Computed values

crystal	symmetry	case	functional	remark	result
free-standing HfO2 slab (parent phase: polar orthorhombic Pca21, orientation: (011), cation layers: 8)	-	polar axis: c, adsorbed HF: 3 per face, cell area: 37 Å²	r2SCAN+rVV10	the same calculation in HSE06 missed its lab check; sensitive to the arrangement of H; the k-mesh can miss a band edge	E_vac − E_VBM(bulk) at the positive polar surface 6.81 eV; depth of the bulk valence band maximum below the vacuum level of the negative polar face 8.57 eV
gaseous Si(NEtMe)(OMe)2⁺	-	singlet, cation of: (ethylmethylamido)dimethoxosilicon	ωB97X-D3(BJ)	-	Hirshfeld charge q(Si) 0.75 e; Hirshfeld fragment charge q(NEtMe) 0.19 e; Hirshfeld charge per OMe ligand 0.03 e
aqueous cleavage of the Ge-Si bond of Ge(OSiH3)2(SiH3)-SiH3 (a cluster model of SiGe under its native oxide) by water	-	pure water, 3 explicit water molecules added, direct reaction, no adduct formed	PBE0-D3(BJ)/SMD//B3LYP-D4	this method missed its lab check; ωB97M-V's barriers for Ge and SiGe are far above those from measured etch rates	ΔG‡(25 °C, largest rise from reactants or any earlier minimum) 150.5 kJ mol⁻¹; common logarithm of the transition-state theory (TST) rate per bond per second in pure water at 25 °C -13.6
aqueous cleavage of the Si-C bond of Si(OH)3-C≡CH (a cluster model of a low-k film, as made or after a plasma) by HF	-	associative pathway, 3 additional explicit waters, etchant concentration 1 mol/L	ωB97M-V/SMD//B3LYP-D4	this method missed its lab check	Gibbs free energy of the reactant complex relative to the separated reactants at 25 °C 17.1 kJ mol⁻¹; free energy of activation from the separated reactants to the first transition state at 25 °C (Si–F bond formation with 2 hydrogen transfers) 54.3 kJ mol⁻¹; ΔG(INT) vs. separated reactants (adduct, 25 °C) 34.8 kJ mol⁻¹; Gibbs free energy of TS2 (Si–C bond cleavage with 2 H transfers) relative to the separated reactants at 25 °C 80.7 kJ mol⁻¹; product-complex free energy at 25 °C, referenced to the free reactants -68.9 kJ mol⁻¹
gaseous Ge(SMe)4	-	name: tetrakis(methanethiolato)germane	B2GP-PLYP-D3(BJ)//ωB97X-D3(BJ)	not checked against measurements	IP_vert 8.79 eV; adiabatic IP 8.12 eV; electron affinity (adiabatic) 0.54 eV; vertical electron detachment energy of the anion 1.92 eV
C	Fd-3m	Fe migration by the interstitial mechanism, path: the lowest for long-range travel, charge +1	r2SCAN	this method missed its lab check	lowest principal value of the elastic dipole difference, saddle point minus orientation-averaged ground state (positive = expansive) -10.0 eV; intermediate principal value of the saddle-point elastic dipole tensor relative to the orientation-averaged ground state (positive = expansive) 8.5 eV; maximum eigenvalue of the elastic dipole difference P_saddle − ⟨Pgs⟩, with ⟨ ⟩ the average over orientations (positive = expansive) 14.3 eV
clean α-Al2O3(0001)	-	C atom (bonded to 2 H, C and Al, and to Al of the surface) of intact adsorbed AlEt3, areal coverage of 0.73 per square nanometer	r2SCAN ΔSCF on r2SCAN+rVV10 geometries	its lab check passed, but had no case like this; at best metastable, as a reacted form is lower	EB(C 1s) (adsorbate-free surface E_vac = 0, calibrated to one experimental line) 289.13 eV
S⁻ formation from gas-phase WS by electron attachment with loss of atomic W	-	-	r2SCAN-D4//ωB97X-D3(BJ)	not checked against measurements; includes a large, rough spin-orbit shift; a ground state's spin is unsure	Eth (thermochemical, 0 K) 2.60 eV
amorphous InGaZnO4 quenched at 3 K/ps	-	O atom (bonded to 1 In, 1 Ga and 1 Zn; 3.66 Å from the defect) at an O vacancy holding one H (charge -1; as H on metal; the missing O was bonded to 2 Ga and 1 Zn; nearest metals Zn at 1.4 Å, Ga at 1.4 Å, Ga at 2.0 Å, Zn at 3.4 Å and Zn at 3.7 Å)	r2SCAN	such values missed their lab check; a learned potential made the glass; it may ionize in a larger cell; metals trap two of the electrons, and in HSE06 such forms are almost never as stable as charge +1	¹⁷O QCC (C_Q) 4.55 MHz; electric field gradient asymmetry parameter 0.63
amorphous Ga2O3	-	Ga atom (bonded to 4 O at 1.83 to 1.89 Å) (the higher in coupling of 2 such), defect-free, quenched sample 2	HSE06 on r2SCAN geometries	such values missed their lab check; a learned potential made the glass	NQCC C_Q for Ga-71 18.8 MHz
anatase TiO2	I41/amd	interstitial Mo	r2SCAN with HSE06 band edges	a lower state may be missing; less sure for a partly filled d or f shell; the host's gap is unsure	E(+3/+2) - E_VBM 3.00 eV; E_CBM - E(+3/+2) 0.63 eV
fluorinated wurtzite ZnO(10-10), with 11.9 F per nm²	-	reaction Zn(OiPr)* + F* + iPrOH(g) → Zn(OiPr)2* + HF(g) at a top Zn atom (originally bonded to 4 F and 1 O), 1.34 nm² cell	ωB97M-V//r2SCAN+rVV10	not checked against measurements; the surface is metastable, as it has a lower form	reaction energy of the ligand's uptake -0.04 eV
Si dangling bond backed by two O and one Si near the SiO2/Si(001) interface (model 2)	-	0.9 Å into the amorphous SiO2 from interface 1, total charge 0, reaction: Si-H → bare Si + H on a nearby anion	HISS + transition-state theory with a kT/h prefactor	one path at one site in one model; a route with other bond changes is lower; the same calculation in HSE06 missed its lab check	log10 of the zero-point-energy-corrected forward reaction frequency in Hz (s⁻¹) at 125 °C -35.2; log10 of the zero-point-energy-corrected forward reaction frequency in Hz (s⁻¹) at 400 °C -15.3; log10 of the reverse-reaction rate per second with zero-point vibrational energy correction, 125 °C 0.6; log10 of the reverse-reaction rate per second with zero-point vibrational energy correction, 400 °C 5.8
hydrogen interstitial (H_i) in amorphous In-Zn oxide with In:Zn = 5:1	-	174-atom model no. 3	DD-PBE0 + transition-state theory with r2SCAN prefactors	a learned potential made the glass; the activation energy is too high, to judge by measurements; corrected for the glass's own relaxation	activation energy Ea for diffusion of the defect with charge +1 between 100 and 400 °C 1.05 eV; log D0 (base 10, D0 in cm²/s) from the Arrhenius relation D = D0 exp(-Ea/kT), q = +1, 100 to 400 °C -1.4
the reaction HCl* → Cl* + H* on Ni/Si-terminated NiSi(111) precovered with 2.6 Si per nm²	-	1.16 nm² cell	optB88-vdW//rev-vdW-DF2	not checked against measurements	reaction energy for separately adsorbed reactants and products -1.35 eV
bare Cu(111) slab	-	Hf(NO3)4 adsorbed on a full inhibitor layer of acetic acid (bound by AcOH → C2H3O2* + ½ H2; 6.7 per nm²), 1.48 nm² periodic slab, gas held at 10 Pa	transition-state theory on rev-vdW-DF2//r2SCAN+rVV10	not checked against measurements; the adsorbed precursor has a lower state, perhaps behind a barrier; with estimated vibrations	log10 θ_mol,eq (fractional, non-reactive) at 250 °C -9.1
thermal ALD recipe for IrSi on silicon-terminated IrSi(011) (axis convention b < a < c) with Ir(acetylacetonate)(CO)2 dosed before SiH4	-	doses: 10 Pa for 2 s then 100 Pa for 10 s, with 5 s purges, acac: acetylacetonate	a mean-field microkinetic model on r2SCAN+rVV10//rev-vdW-DF2 (worse than guessing on published processes)	this model missed its lab check; growth from the precursor alone may be false; the precursor already loosens a ligand as it lands; the model has no sink for the precursor's carbon, so any that stays limits growth; saturation is unsure, as dense layers rebuild the surface; no growth of IrSi, with solid SiO2 favoured; that may be false, as this functional puts deposition too far uphill; not yet steady	net number of Ir atoms deposited per unit area per cycle at 200 °C 0.00 atoms/nm²; net number of Si atoms deposited per unit area per cycle at 200 °C 0.00 atoms/nm²
non-crystalline SiO2 with 4.1 surface OH groups per square nanometer	-	reaction O-H* + Ru(EtCp)(dmpd) → O-Ru(EtCp)* + Hdmpd (Ru(EtCp)(dmpd) = (2,4-dimethylpentadienyl)(ethylcyclopentadienyl)ruthenium) at a full inhibitor layer of butylphosphonic acid (bound by BuPO3H2 + OH* → PC4H10O3* + H2O; 3.4 per nm²), less one molecule per cell,, 1.45 nm² periodic slab, gas held at 10 Pa	transition-state theory on rev-vdW-DF2//r2SCAN+rVV10	not checked against measurements; an unconfirmed saddle; one patch of a glass that a learned potential made; the slab has a lower form; with estimated vibrations	log10 of the rate constant from the adsorbed state in s⁻¹ at 250 °C -3.8
2×1-reconstructed Ge(100) with OH and H sharing each dimer and no alternation of the OH side along the row	-	reaction O-H* + SiH2(NEt2)2 → O-SiH2(NEt2)* + HNEt2 (first ligand exchange), 1.28 nm² surface cell	HSE06-D3(BJ)//r2SCAN+rVV10	r2SCAN+rVV10 missed its lab check on barriers; crowded by its periodic images	surface reaction barrier from the adsorbed reactant, E_act 0.50 eV; relative energy of the transition state (zero = separated reactants) -0.43 eV; energy barrier of the reverse surface reaction, from adsorbed products 0.99 eV; max(Ej − Ei) over all states i and later states j of the reaction path, including the desorbed state 0.50 eV
the aqueous cleavage of the Si-C bond of Si(OH)F2-CH3 (a cluster model of a low-k organosilicate) by HF2⁻	-	3 further explicit waters, etchant at 1 mol/L, associative path	ωB97M-V/C-PCM//B3LYP-D4	this method missed its lab check	Gibbs free energy of the reactant complex relative to the separated reactants at 25 °C 19.9 kJ mol⁻¹; G(TS1) − G(separated reactants) for Si–F formation at 25 °C 31.5 kJ mol⁻¹; Gibbs free energy at 25 °C of adduct intermediate Int1 referenced to the infinitely separated reactants 19.1 kJ mol⁻¹; ΔG_TS2 (Si-F bond forming + H transfer, T = 25 °C, relative to the free reactants) 74.6 kJ mol⁻¹; G(INT2, adduct) − G(separated reactants) at 25 °C 75.1 kJ mol⁻¹; TS3 Gibbs energy vs. free reactants (3 H transfers, 25 °C) 85.8 kJ mol⁻¹
As2Se3 (arsenic selenide)	C2/m	carbon interstitial	DD-RSH-CAM	a lower state may be missing; this method missed its lab check	lowest value of q among the stable charge states -2 e
the gas-phase dissociative ionization e⁻ + SiF3(StBu) → SiF2(StBu)⁺ + F + 2 e⁻	-	-	ωB97M-V//ωB97X-D3(BJ)	not checked against measurements	Eth (thermochemical, 0 K) 13.94 eV
one-electron reduction of [Co(SO4)(H2O)5]⁺ to [Co(SO4)(H2O)5] in aqueous solution	-	ligand, in any protonation state: sulfate	ωB97M-V/SMD//B3LYP-D4 with no outer waters and a literature proton hydration energy	this method missed its lab check; the method's mean absolute error on like measurements is 0.49 V	standard electrode potential vs SHE 2.34 V
O/α-MoO3(010) (bare surface)	-	surface concentration 0.77E14 cm-2	r2SCAN+rVV10	-	net Bader charge of the adsorbate -0.39 e; adsorption-induced vacuum level shift 0.05 eV; adsorbate magnetic moment, Hirshfeld spin analysis, magnitude 0.00 Bohr magnetons
gas-phase dissociation CuF(dmap) → Cu(dmap) + F	-	dmap: 1-dimethylamino-2-propoxo	r2SCAN-D4//ωB97X-D3(BJ)	not checked against measurements	bond dissociation energy D_0 4.88 eV
AlN(0001), with NH2 on three in four of the top Al atoms and NH3 on the rest, after replacing 9.0 NH2 per nm² by F	-	1.00 nm² cell	r2SCAN+rVV10	from a provisional projection; the polar slab has an unscreened field	ICOHP_avg,before of retained Al–N back bonds for surface Al that ends up bonded to 1 added F -5.56 eV; post-modification mean ICOHP of surviving back bonds to N at surface Al bonded to 1 added F -5.56 eV
H loss from CNH2* to give CNH* and H* on Si-terminated C49-TiSi2(021) (a axis shortest, b axis longest)	-	-	r2SCAN+rVV10//rev-vdW-DF2	not checked against measurements	reaction energy for separately adsorbed reactants and products -0.14 eV
interstitial H in amorphous Ga-Zn oxide (Ga:Zn = 1:1)	-	162-atom sample no. 3	DD-PBE0	a learned potential made the glass; the activation energy is too high, to judge by measurements; the highest saddle's energy is only estimated	long-range Em from the lowest-energy site in the +1 charge state 1.47 eV
BHN(C(CH3)(NCH3))(CH3)* → Me-amd* + BH* on the Ru(0001) surface	-	Me-amd: N,N'-dimethylacetamidinate	harmonic transition-state theory on RPBE//rev-vdW-DF2	-	log10(kf/s⁻¹) at 200 °C 5.5; log10(kf/s⁻¹) at 300 °C 7.1; log10(kf/s⁻¹) at 400 °C 8.2; log10 of the reverse reaction rate per site in s⁻¹ at unit coverages and 300 °C 8.9
CaAuBi	F-43m	r2SCAN structure	r2SCAN + Boltzmann transport with a constant mean free path	this method missed its lab check; without dispersion, so weakly bound layers or chains may lie too far apart	effective carrier density derived from the magnitude of the averaged Hall coefficient at 295 K 0.0897 ×10²² cm⁻³; Hall mobility per nanometre of carrier mean free path (T = 295 K) 7.30 cm²/(V s)
the gas-phase ligand exchange GeCl4 + SiH2I2 → GeCl3I + SiH2ClI	-	-	CCSD(T)//ωB97X-D3(BJ)	not checked against measurements; its basis overbinds saddles with such heavy atoms, so the barrier is probably too low	ΔH‡(298 K) relative to separated reactants on the singlet surface 151.9 kJ mol⁻¹
decomposition of surface-bound COOH to surface-bound CO and OH on silicon-terminated tetragonal MoSi2(112)	-	-	rev-vdW-DF2	-	C-O bond length in the transition state (breaking bond) 1.67 Å; magnitude of the imaginary frequency at the transition state in the rigid-slab approximation 239 1/cm; net Bader charge on the adsorbate in the activated complex -0.88 e; zero-point vibrational energy correction to the forward reaction barrier -0.06 eV